Calculated properties

formula  case  functional  remark  result
a vacancy of O at the 180° domain wall on (010) in polar orthorhombic (Pca21) HfO2  with the tetragonal pattern kept and the polar layers in register, charge +2, defect at (0.25, 0.75, 0.25) of the non-polar parent's cell, 3-fold O site, one defect per 106 Å² of wall  r²SCAN on r²SCAN+rVV10 geometries  not checked against measurements; a lower form on the path isn't counted; uncorrected for its images' field, which can attract the wall  binding energy of the defect to the domain wall, positive for attraction 0.325 eV
Sc_Al at the 180° (21-30) domain wall in wurtzite AlN  charge state 0, one defect per 82 Å² of an IDB* kinked every 2½ cells, wall step displacing the kinks, +2% biaxial strain perpendicular to the polarization  HSE06 on r²SCAN+rVV10 geometries  not checked against measurements  binding energy of the defect to the domain wall, positive for attraction 0.127 eV; magnitude of the energy change of the defect from one domain to the other 0.000 eV
a vacancy of O at the 180° domain wall on (010) in polar orthorhombic (Pca21) Hf0.5Zr0.5O2  with the tetragonal pattern kept and the polar layers in register, cations ordered in planes that alternate along c, charge +2, defect at (0.25, 0.75, 0.25) of the non-polar parent's cell, 3-fold O site, one defect per 53 Å² of wall  HSE06 on r²SCAN+rVV10 geometries  not checked against measurements; the wall slides freely from some places; the wall is held partway through a step, so it depends on the defects' spacing; uncorrected for its images' field, which can attract the wall  binding energy of the defect to the domain wall, positive for attraction 0.491 eV
a proton bound to O at the 180° domain wall on (100) in polar orthorhombic (Pca21) ZrO2  with the tetragonal pattern reversed and the polar layers in register, charge +1, defect at (0.25, 0.75, 0.25) of the non-polar parent's cell, 3-fold O site, one defect per 51 Å² of wall  PBEsol on r²SCAN+rVV10 geometries  not checked against measurements; uncorrected for its images' field, which can attract the wall  binding energy of the defect to the domain wall, positive for attraction 0.307 eV; magnitude of the energy change of the defect from one domain to the other 0.002 eV